Computed values

Q: What does LAK on r²SCAN geometries give for a Ga atom (neighbours O at 1.86, 1.90 and 1.92 Å; nearest metal Zn at 2.92 Å; 1.91 Å from the defect) with the most spin in its sphere at an O vacancy (charge +1; the missing O was bonded to 1 Ga and 3 Zn; nearest metals Ga at 1.9 Å, Zn at 2.5 Å, Zn at 2.6 Å, Zn at 2.7 Å and Ga at 3.6 Å) in amorphous gallium zinc oxide with an atomic Ga:Zn ratio of 1:1 (remark: a learned potential made the glass; this form is never the stable one in HSE06)?
A: The net s spin on the atom (in its PAW sphere) is 0.167 electrons, the net p spin on the atom (in its PAW sphere) is 0.116 electrons and the net d spin on the atom (in its PAW sphere) is -0.001 electrons.